First-principles data

## In-Ga-Zn oxide (amorphous, 4:1:1 metal atomic ratio), O atom (bonded to 3 In; 1.89 Å from the defect) at interstitial H (charge +1; as a hydroxyl; nearest metals In at 2.5 Å, Zn at 2.5 Å, In at 2.6 Å, In at 2.8 Å and In at 3.0 Å)
r2SCAN results
remark: not checked against measurements; a learned potential made the glass; without the cell's charged background, about 0.2 eV higher per unit of positive charge; with the core hole its sign may differ
O 1s binding energy shift in the initial-state approximation, relative to the O mean in the pristine film: -0.07 eV
initial-state oxygen 1s core-electron binding energy minus that of the same atom without the defect: 0.21 eV

## amorphous In-Ga oxide (In:Ga = 2:1), In atom (bonded to 6 O; 2.98 Å from the defect) at interstitial H (charge +1; as a hydroxyl; nearest metals In at 2.5 Å, In at 2.6 Å, Ga at 2.6 Å, In at 3.0 Å and In at 3.3 Å)
HSE06 on r2SCAN geometries results
remark: such values missed their lab check, which had only other elements; a learned potential made the glass
¹¹⁵In nuclear quadrupole coupling constant (C_Q): 281 MHz

## reaction NiCp(NO)* → Ni(cyclo[CCHCHCHCH])(NO)* + H* on Ni/Si-terminated NiSi(111) precovered with 4.3 I per nm², surface cell area 1.16 nm²
harmonic transition-state theory on RPBE//rev-vdW-DF2 results
remark: the layer rearranges into a higher form than its reference, and a lower one may exist; the barrier may be too high, as the path starts above the reactants' lowest state; may be too fast, as any rise to the separated fragments isn't counted
log10 of the forward rate constant in s⁻¹ at 200 °C: -9.7
log10 of the forward rate constant in s⁻¹ at 300 °C: -5.8
log10 of the forward rate constant in s⁻¹ at 400 °C: -3.0

## alpha-aluminum(III) oxide, carbon-calcium pair (C_Al–Ca_Al), charge -1, spin 1/2, about C1 symmetry, nucleus: O with 3 Al at 1.78 to 1.85 Å, 2.48 Å from the atom with the most spin
r2SCAN on HSE06 geometries results
remark: in a test radical the isotropic part was over 25% off the all-electron value
¹⁷O Fermi contact term: -17.7 MHz
electron–nuclear dipolar coupling constant T for ¹⁷O (A∥ = A_iso + 2T): -5.00 MHz